Simulation summary

Q: What does r2SCAN ΔSCF give for an O atom (bonded to 1 Hf at 2.10 Å, 2 Zr at 2.10 to 2.19 Å and 1 Mg at 2.11 Å; bonded to the added Mg; 3.8 Å into the orthorhombic Hf0.5Zr0.5O2 from the electrode's outer plane that the polarization points towards) at Mg on Hf's site (3.0 Å into the orthorhombic Hf0.5Zr0.5O2 from the electrode's outer plane that the polarization points towards) in a stack of TiN(111)–orthorhombic Hf0.5Zr0.5O2–TiN(111) sandwich structure with its oxygen content raised by 5.6 atoms/nm² (remark: atoms' shifts narrowly missed their lab check; one small model of the interface; the oxide has a head-to-head domain wall; the shift's zero is unsure by a few tenths of an eV)?
A: The O 1s core-level shift from the average 3–5.5 Å-from-metal line of undefected orthorhombic Hf0.5Zr0.5O2 is -0.14 eV.

Task: estimate the r2SCAN ΔSCF on r2SCAN+rVV10 geometries result for an O atom (in C7H9O3Ru; bonded to O and C; one of 2 alike) of the adsorbed product of the step O-Ru(EtCp)* + O3 → O-Ru(EtCpO3)* (earlier: Ru(EtCp)(dmpd) binds at O-H and loses dmpd as Hdmpd; dmpd = 2,4-dimethylpentadienyl) on low-cristobalite SiO2 (101) facet terminated by single silanols at 4.9/nm² (surface concentration Γ = 0.61 nm⁻²) (remark: not checked against measurements; the product may have lower forms; less sure, as electrons probably drifted into a level that the hole pulls down).
Answer: chemical shift ΔE_b of the oxygen 1s binding energy relative to oxygen bonded to oxygen in O3 vapour -2.69 eV and final-state part of ΔBE(O 1s) vs. O bonded to O in O3(g) -1.80 eV

Q: What does r2SCAN ΔSCF give for the (Y_Hf + Sn_Hf) complex in monoclinic HfO2 (P2_1/c) (charge -1, atom: O with 1 Sn at 1.99 Å, 1 Hf at 2.08 Å and 1 Y at 2.19 Å, 2.0 Å from the defect) (remark: such values missed their lab check)?
A: The O 1s binding energy shift with respect to the corresponding site in the pristine bulk is -0.38 eV, the O 1s core-level binding energy shift relative to the average over O sites in the perfect crystal is -0.63 eV, the initial-state O 1s binding-energy shift with respect to the corresponding site in the pristine crystal is -0.37 eV and the screening contribution to the O 1s binding-energy shift with respect to the corresponding site in the pristine crystal is -0.01 eV.

Q: What does r2SCAN ΔSCF give for an O atom (neighbours In at 2.04 Å (which has 5 O), In at 2.16 Å (5 O), In at 2.17 Å (5 O)) in amorphous indium-zinc oxide (2:1 In:Zn) (pristine structure from quench run 7) (remark: not checked against measurements; a learned potential made the glass)?
A: The O 1s binding energy relative to the average for oxygen in the defect-free film is -0.11 eV.

Q: What does PBEsol ΔSCF on HSE06 geometries give for an O atom (bonded to 2 Al at 1.85 to 1.90 Å and 1 Ga at 1.92 Å; 4.5 Å from the defect's centre; 0.8 Å into the amorphous Al2O3 from the interface at the Ga face (0001) of GaN) at an N vacancy (charge +1; 1.5 Å into the GaN from the interface at the Ga face (0001) of GaN) in a stack of Al2O3 on GaN(0001) (remark: atoms' shifts narrowly missed their lab check; one small model of the interface; the glass has partly ordered; includes a wider rearrangement of the stack; atoms move off their sites)?
A: The O 1s core-electron binding energy shift (ΔCEBE), zeroed at the interior average of the amorphous Al2O3 film without the defect is -0.87 eV, the ΔE_init(O 1s) relative to the mean binding energy inside defect-free a-Al2O3 is -0.12 eV and the core-hole relaxation contribution to the O 1s chemical shift vs. the defect-free a-Al2O3 interior average is -0.75 eV.

Task: estimate the PBEsol ΔSCF on r2SCAN+rVV10 geometries result for an O atom (in C2H5O; bonded to C, and to Ga of the surface; accepting an H bond from O) of the adsorbed product of the step OH* + EtOH → OEt* + H2O on hydroxylated β-Ga2O3(010), with 5.8 terminal OH and 5.8 bridging OH per nm² (coverage 0.73 per nm²) (remark: not checked against measurements; the product may have lower forms).
Answer: O 1s CLS vs. O bonded to H and C in gas-phase ethanol -2.68 eV

Q: What does r2SCAN ΔSCF give for an O atom (neighbours Ga at 1.86 Å (which has 4 O), In at 2.13 Å (5 O), In at 2.14 Å (6 O); 3.25 Å from the defect) at an O vacancy (charge +2; the missing O was bonded to 2 In and 1 Ga; nearest metals In at 2.1 Å, In at 2.4 Å, Ga at 2.8 Å, Ga at 3.1 Å and Zn at 3.3 Å) in a-InGaZnO (In:Ga:Zn = 2:3:1) (remark: not checked against measurements; a learned potential made the glass; includes a lasting rearrangement of the glass; without the cell's charged background, about 0.2 eV higher per unit of positive charge)?
A: The O 1s binding energy relative to the average for oxygen in the defect-free film is -0.45 eV.

Task: estimate the r2SCAN ΔSCF result for an O atom (neighbours Ga at 1.93 Å (which has 4 O), Ga at 1.96 Å (4 O), Ga at 2.00 Å (5 O); 1.98 Å from the defect) at an O vacancy (charge +2; the missing O was bonded to 3 Ga; nearest metals Ga at 1.8 Å, Ga at 2.0 Å, Ga at 2.3 Å, Ga at 2.5 Å and Ga at 3.2 Å) in amorphous indium-gallium oxide (1:5 In:Ga) (remark: not checked against measurements; a learned potential made the glass; includes a lasting rearrangement of the glass; without the cell's charged background, about 0.2 eV higher per unit of positive charge).
Answer: O 1s binding energy relative to the average for oxygen in the defect-free film 0.39 eV

Q: What does PBEsol ΔSCF on r2SCAN geometries give for the (Mg_Hf + C_O) complex in HfZrO4 (Pc) (polar orthorhombic phase, Hf and Zr in alternate (001) planes, charge -2, on the O site with 2 Hf at 2.04 to 2.14 Å and 1 Zr at 2.17 Å, atom: O with 1 C at 1.53 Å, 1 Mg at 2.03 Å, 1 Zr at 2.10 Å and 1 Hf at 2.73 Å, 1.5 Å from the defect) (remark: such values missed their lab check)?
A: The O 1s binding energy shift with respect to the corresponding site in the pristine bulk is 0.61 eV and the O 1s core-level binding energy shift relative to the average over O sites in the perfect crystal is 0.39 eV.

Q: What does r2SCAN ΔSCF on HSE06 geometries give for an O atom (bonded to 2 Si at 1.60 to 1.64 Å with an angle of 157°; 2.2 Å from the defect's centre; 3.1 Å into the amorphous SiO2 from the interface at the Ga face (0001) of GaN) at an O vacancy (charge 0; 2.5 Å into the amorphous SiO2 from the interface at the Ga face (0001) of GaN) in a stack of SiO2 on the polar faces of GaN (remark: atoms' shifts narrowly missed their lab check; one small model of the interface)?
A: The O 1s core-level shift (CLS) referenced to the same atom in the defect-free cell is -0.15 eV.

Task: estimate the r2SCAN ΔSCF result for the O atom (of those within 4 Å) whose 1s level changes most at an O vacancy holding one H (charge -1; with two electrons trapped on metals) in amorphous gallium-zinc oxide (1:2 Ga:Zn) (remark: not checked against measurements; a learned potential made the glass; without the cell's charged background, about 0.2 eV higher per unit of positive charge; some sites may ionize in a larger cell; some sites include a lasting rearrangement of the glass; most sites are probably less stable than at charge +1).
Answer: average O 1s binding energy shift of 23 sites with respect to the O average in the defect-free film -0.34 eV, O 1s binding energy minus its mean over O atoms in the defect-free film, lowest of 23 sites -0.90 eV, highest O 1s core-level shift among 23 sites, relative to the mean O 1s binding energy of the defect-free film 0.20 eV, O 1s core-level binding energy shift relative to the O average in the defect-free film, averaged over the 7 sites bonded to 1 Ga and 2 Zn -0.42 eV, O 1s core-level binding energy shift relative to the O average in the defect-free film, averaged over the 6 sites bonded to 1 Ga and 3 Zn -0.20 eV and O 1s XPS binding-energy shift from the element's average in the defect-free film (mean over the 6 sites 4-fold coordinated by Zn) -0.38 eV

Task: estimate the LAK ΔSCF on r2SCAN geometries result for an O atom (neighbours Zn at 1.92 Å (which has 4 O), Ga at 1.99 Å (5 O), Ga at 2.09 Å (6 O), In at 2.18 Å (6 O)) in a-InGaZnO (In:Ga:Zn = 1:2:1) (pristine structure from quench run 8) (remark: not checked against measurements; a learned potential made the glass).
Answer: O 1s binding energy relative to the average for oxygen in the defect-free film -0.29 eV

Task: estimate the HSE06 ΔSCF on r2SCAN geometries result for the (Y_Zr + Ta_Zr) complex in monoclinic ZrO2 (P2_1/c) (charge 0, atom: O with 1 Ta at 1.91 Å, 1 Zr at 2.19 Å and 1 Y at 2.23 Å, 1.9 Å from the defect) (remark: such values missed their lab check).
Answer: O 1s binding energy shift with respect to the corresponding site in the pristine bulk 0.13 eV and O 1s core-level binding energy shift relative to the average over O sites in the perfect crystal -0.12 eV

Q: What does r2SCAN ΔSCF on r2SCAN+rVV10 geometries give for an O atom (bonded to C and Si of the surface) of adsorbed atomic O on 4H-SiC(000-1), with one H on each top C atom (coverage 1.02 per nm²) (remark: not checked against measurements; at best metastable, as a reacted form is lower; a bond of the surface opens)?
A: The XPS chemical shift of O 1s vs. O bonded to 2 H in H2O(g) is -5.26 eV, the initial-state component of the O 1s binding energy shift with respect to O coordinated by 2 H atoms in gaseous H2O is -1.55 eV and the final-state relaxation contribution to the O 1s chemical shift from oxygen bonded to 2 hydrogen atoms in the free H2O molecule is -3.71 eV.

Task: estimate the r2SCAN ΔSCF on HSE06 geometries result for an O atom (bonded to 3 Al at 1.77 to 2.09 Å; 0.4 Å into the amorphous Al2O3 from the interface) in a stack of bilayer of a-Al2O3 on top of a-In3GaZn2O8 (remark: atoms' shifts narrowly missed their lab check; one small model of the interface).
Answer: O 1s binding energy shift relative to the average inside the amorphous Al2O3 -0.02 eV

Task: estimate the PBEsol ΔSCF on r2SCAN geometries result for an O atom (bonded to 1 Mg at 1.99 Å and 2 Zr at 2.00 to 2.05 Å; bonded to the added Mg; 4.2 Å into the monoclinic ZrO2(010) from the electrode's outer plane) at Mg on Zr's site (3.2 Å into the monoclinic ZrO2(010) from the electrode's outer plane) in a stack of monoclinic ZrO2(010) between TiN(001) electrodes with 5.5 more O per nm² (remark: atoms' shifts narrowly missed their lab check; one small model of the interface; includes a wider rearrangement of the stack).
Answer: O 1s core-level shift (CLS) referenced to the same atom in the defect-free cell -0.16 eV, O 1s core-level shift in the initial-state approximation, with respect to the same atom in the absence of the defect -0.37 eV and contribution of final-state screening to the oxygen 1s XPS shift compared with the same atom without the defect 0.21 eV

Task: estimate the PBEsol ΔSCF on r2SCAN geometries result for the (Y_Ti + Al_Ti) complex in anatase (TiO2) (charge 0, atom: O with 1 O at 1.50 Å, 1 Al at 1.90 Å, 1 Ti at 2.13 Å and 1 Y at 2.28 Å, 1.9 Å from the defect) (remark: such values missed their lab check; less sure, as charge may have moved towards the hole).
Answer: O 1s core-level shift relative to the perfect crystal 2.62 eV

Q: What does r2SCAN ΔSCF give for the (O_i + Hf_Y) complex in cubic Y2O3 (charge -1, on the Y site with 6 O at 2.25 to 2.33 Å, atom: O with 1 Hf at 2.06 Å, 3 Y at 2.26 to 2.29 Å and 4 O at 2.50 to 2.66 Å, part of the defect) (remark: such values missed their lab check)?
A: The O 1s core-level shift relative to the perfect crystal is -0.75 eV, the initial-state O 1s binding-energy shift with respect to the pristine crystal is -0.82 eV and the final-state contribution to the O 1s core-level shift relative to the perfect crystal is 0.07 eV.

Q: What does HSE06 ΔSCF on r2SCAN geometries give for an O atom (neighbours Zn at 2.00 Å (which has 5 O), Zn at 2.01 Å (4 O), In at 2.03 Å (4 O), Zn at 2.08 Å (4 O)) in amorphous indium-zinc oxide (1:5 In:Zn) (pristine structure from quench run 6) (remark: not checked against measurements; a learned potential made the glass)?
A: The O 1s binding energy relative to the average for oxygen in the defect-free film is 0.10 eV.

Task: estimate the HSE06 ΔSCF result for an O atom (bonded to 2 Si at 1.60 to 1.68 Å with an angle of 146°; 2.5 Å from the defect's centre; at the Si/SiO2 interface at the channel's upper face) at interstitial H (charge +1; 0.9 Å into the Si from the Si/SiO2 interface at the channel's upper face) in a stack of HfO2/SiO2 on a (001)-oriented silicon substrate (remark: atoms' shifts narrowly missed their lab check; one small model of the interface).
Answer: ΔBE of O 1s (reference: mean line inside the a-SiO2 on top of the channel, defect absent) -0.03 eV

Task: estimate the LAK ΔSCF on r2SCAN geometries result for an O atom (neighbours Ga at 1.91 Å (which has 4 O), Ga at 1.93 Å (4 O), Ga at 2.00 Å (4 O); 2.1 Å from the defect) at an O vacancy (charge +2; the missing O was bonded to 3 Ga; nearest metals Ga at 1.9 Å, Ga at 2.8 Å, Ga at 2.9 Å, Ga at 3.1 Å and Ga at 3.6 Å) in amorphous gallium-zinc oxide (5:1 Ga:Zn) (remark: not checked against measurements; a learned potential made the glass; includes a lasting rearrangement of the glass; without the cell's charged background, about 0.2 eV higher per unit of positive charge).
Answer: O 1s binding energy relative to the average for oxygen in the defect-free film 0.95 eV

Q: What does HSE06 ΔSCF on r2SCAN geometries give for an O atom (neighbours Zn at 1.85 Å (which has 3 O), Zn at 2.01 Å (4 O), Zn at 2.07 Å (4 O), In at 2.09 Å (5 O); 3.67 Å from the defect) at an O vacancy (charge +2; the missing O was bonded to 1 In and 2 Zn; nearest metals Zn at 2.0 Å, In at 2.1 Å, Zn at 2.4 Å, Zn at 3.4 Å and Zn at 3.4 Å) in amorphous indium-zinc oxide (1:1 In:Zn) (remark: not checked against measurements; a learned potential made the glass; includes a lasting rearrangement of the glass; without the cell's charged background, about 0.2 eV higher per unit of positive charge)?
A: The O 1s binding energy relative to the average for oxygen in the defect-free film is 0.66 eV.

Q: What does LAK ΔSCF on r2SCAN geometries give for an O atom (of a hydroxyl; neighbours Ga at 1.89 Å (which has 4 O), Zn at 2.03 Å (4 O), Zn at 2.35 Å (3 O); H at 1.002 Å; 1.0 Å from the defect) at interstitial H (charge -1; as a hydroxyl; nearest metals Ga at 2.5 Å, Zn at 2.5 Å, Zn at 2.5 Å, Zn at 2.6 Å and Ga at 2.7 Å) in amorphous gallium-zinc oxide (2:1 Ga:Zn) (remark: a learned potential made the glass; metals trap two of the electrons; includes a lasting rearrangement of the glass; without the cell's charged background, about 0.2 eV higher per unit of positive charge)?
A: The O 1s binding energy relative to the average for oxygen in the defect-free film is 1.46 eV.

Q: What does LAK ΔSCF on r2SCAN geometries give for an O atom (neighbours Ga at 1.83 Å (which has 4 O), Zn at 1.93 Å (4 O), Zn at 2.03 Å (4 O), Zn at 2.06 Å (3 O); 2.45 Å from the defect) at an O vacancy holding one H (charge +1; as H on metal; the missing O was bonded to 1 Ga and 2 Zn; nearest metals Zn at 1.7 Å, Zn at 1.9 Å, Ga at 2.4 Å, Zn at 2.8 Å and Zn at 2.8 Å) in amorphous gallium-zinc oxide (1:5 Ga:Zn) (remark: not checked against measurements; a learned potential made the glass; without the cell's charged background, about 0.2 eV higher per unit of positive charge)?
A: The O 1s binding energy relative to the average for oxygen in the defect-free film is 0.94 eV.